* the reaction SiCl2I2* → SiClI2* + Cl* on Co/Si-terminated CoSi2(110): rev-vdW-DF2 Cl-Si distance in the transition state (breaking bond) 2.43 Å, magnitude of the transition state's imaginary frequency (rigid slab) 176 cm-1, net Bader charge on the adsorbate in the transition state -0.39 e, zero-point correction to the forward barrier -0.05 eV